Compound  Space group  Theory  Result
monoclinic KFe4HC13O13  Cc, #9  r2SCAN+rVV10  magnetic moment 0.0 μB per atom
monoclinic Ba3O9U2Y  Cm, #8  r2SCAN+U  mean Bader basin volume (Ba) 24.6 Å³; mean Bader basin volume (Y) 12.3 Å³; mean Bader basin volume (U) 15.8 Å³; mean Bader basin volume (O) 15.2 Å³
monoclinic Ca2CoO6Sc  P21/c, #14  HSE06  sizes of the largest moments within atomic spheres (Co) 1.78 μB
Rb2PoSe4  C2/m  r2SCAN+rVV10  hole mass (along b) 0.34 m_e; hole mass (at 9° from the normal to the ab plane) 0.70 m_e; hole mass (at 9° from a) 1.6 m_e
lanthanum stannate pyrochlore  -  r2SCAN  bulk over shear modulus 2.02; longitudinal sound speed 6.52 km/s; transverse sound speed 3.56 km/s; mean sound speed 3.97 km/s; Debye temperature 490 K; minimum lattice thermal conductivity 1.3 W/(m K)
tetragonal Co2Ga5Zn  P42/m, #84  r2SCAN  volume 15 Å³ per atom
monoclinic ClInPbS2  P21/m, #11  r2SCAN+rVV10 shifted to the HSE06 gap  refractive index at 589 nm (nearly perpendicular to the bc plane) 2.48; refractive index at 589 nm (at 5° from c) 2.60; refractive index at 589 nm (along b) 2.82
orthorhombic HfNpSe4  Imma, #74  r2SCAN+rVV10  electrons per atom (filled shells, Np 6d) 2.3; electrons per atom (filled shells, Np 5f) 4.0; band centre from the valence band top (filled shells, Np 5f) -0.66 eV; electrons per atom (filled shells, Hf 5d) 2.6; electrons per atom (filled shells, Se 4p) 4.4; band centre from the valence band top (filled shells, Se 4p) -1.97 eV
rhombohedral C2H3O3PPb  R-3, #148  r2SCAN+rVV10  shear modulus 12.7 GPa; Young's modulus 31.4 GPa; Poisson ratio 0.23; density 4.07 g/cm³; hydrostatic bulk modulus 17.7 GPa; universal anisotropy index 1.8
orthorhombic PtSiTb  Pnma, #62  r2SCAN  shear modulus 67.2 GPa; Young's modulus 174 GPa; Poisson ratio 0.29; density 11.3 g/cm³; hydrostatic bulk modulus 137 GPa; universal anisotropy index 0.27
monoclinic Al2In5Ti4  P2/m, #10  r2SCAN  electrons per atom (filled shells, Ti 3d) 3.0; band centre from the Fermi level (filled shells, Ti 3d) -1.48 eV; electrons per atom (filled shells, In 5s) 1.1; band centre from the Fermi level (filled shells, In 5s) -6.11 eV; electrons per atom (filled shells, In 5p) 2.2; band centre from the Fermi level (filled shells, In 5p) -3.32 eV
cubic O6RuSnSr2  Fm-3m, #225  r2SCAN  formation energy -2.2 eV per atom
PaHS2  R3m  HSE06  theoretical band gap 2.3 eV
monoclinic B4O8U  C2/c, #15  r2SCAN+U  mean Bader charge (U) 2.74 e; mean Bader charge (B) 2.44 e; mean Bader charge (O) -1.56 e
monoclinic InIrTi4  C2/m, #12  r2SCAN  unscreened plasma energy of free electrons 3.10 eV; least unscreened plasma energy over polarisations 1.96 eV; lowest plasmon 15.04 eV; sunlight absorbed by an opaque piece 42 %; daylight through a 10 nm film 20 %; width of hyperbolic range 0.00 eV
RbAgCrO4  P31c  r2SCAN  electrons per atom (filled shells, Rb 4p) 6.0; band centre from the valence band top (filled shells, Rb 4p) -9.15 eV; electrons per atom (filled shells, Ag 4d) 9.8; band centre from the valence band top (filled shells, Ag 4d) -1.49 eV; electrons per atom (filled shells, Cr 3d) 3.9; band centre from the valence band top (filled shells, Cr 3d) -4.29 eV